Computed values

[HSE] SrRuZnP [P4/nmm], neutral Ru vacancy, 32-atom cell: N(E) within ~0.4 eV of EF = 0.354 states/eV per atom
[HISS] CuNi4P3Y2 [#115]: N(E) within ~0.4 eV of EF = 0.288 states/eV per atom
[GGA-PBEsol] Nb3S6Sn [#182], neutral niobium self-interstitial (Nb_i), 40-site supercell: N(E) within ~0.4 eV of EF = 0.306 states/eV per atom
[GGA-PBEsol] Sr2Cu3Ga4Ge [P-4m2], In substituting for Ge, 1 in 4: N(E) within ~0.4 eV of EF = 0.398 states/eV per atom
[GGA-PBEsol] Y3IrPtAgIn3 [P3], Fe substituting for Pt, 1 in 6: N(E) within ~0.4 eV of EF = 0.610 states/eV per atom, spin polarization around the Fermi energy = -7.76 %, net spin magnetic moment per cell = 2.18 μ_B, highest spin moment of any atom = 2.331 μ_B
[HISS] Al3CuGa4La2 [#21], tin dopant on a gallium site (Sn_Ga) (site 2 of 3), substituted fraction x = 1/12: N(E) within ~0.4 eV of EF = 0.243 states/eV per atom
[GGA-PBEsol] Co2IrTi3 [#164], manganese dopant on a cobalt site (Mn_Co) (site 2 of 3), substituted fraction x = 1/12: N(E) within ~0.4 eV of EF = 0.923 states/eV per atom, spin polarization around the Fermi energy = 14.32 %, net spin magnetic moment per cell = 12.84 μ_B, highest spin moment of any atom = 1.152 μ_B
[LDA] NbNi4Rh [#216], neutral antisite rhodium on the niobium sublattice (Rh_Nb), 24-site supercell: N(E) within ~0.4 eV of EF = 1.403 states/eV per atom, net spin magnetic moment per cell = 0.013 μ_B, highest spin moment of any atom = 0.003 μ_B
[HISS] RuSc6Te2 [#157] (remark: doubtful: the cells may differ in a second way, such as a distortion that only some of them made, so their differences needn't come from the stated change): N(E) within ~0.4 eV of EF = 0.639 states/eV per atom
[r2SCAN+D3(BJ)-ATM+SOC] Ba2HfLaO6 [#12], scandium dopant on a hafnium site (Sc_Hf), substituted fraction x = 1/4: N(E) within ~0.4 eV of EF = 0.868 states/eV per atom
[HSE03] Co3Mo4 [#191], vanadium dopant on a molybdenum site (14-fold site), 25% V-doped (remark: doubtful): N(E) within ~0.4 eV of EF = 0.665 states/eV per atom
[LDA] BMg2Ni3 [#166], neutral antisite nickel on the magnesium sublattice (Ni_Mg), 24-site supercell: N(E) within ~0.4 eV of EF = 0.602 states/eV per atom
[HSE03] Ti3Cu3O [Fd-3m], Ge substituting for Cu (12-fold site), 1 in 12 (remark: doubtful: the average over energy may be far from the value at the Fermi level itself, and can even change the other way): N(E) within ~0.4 eV of EF = 0.670 states/eV per atom
[vdW-DF] AlCuRh [#69]: N(E) within ~0.4 eV of EF = 0.380 states/eV per atom
[HSEsol] Ta16Ru2C9 [C2/m], close pair: N(E) within ~0.4 eV of EF = 0.322 states/eV per atom
[r²SCAN] Nb3Ti [#225], neutral antisite titanium on the niobium sublattice (Ti_Nb) (next to 8 Nb), 32-site supercell: N(E) within ~0.4 eV of EF = 1.596 states/eV per atom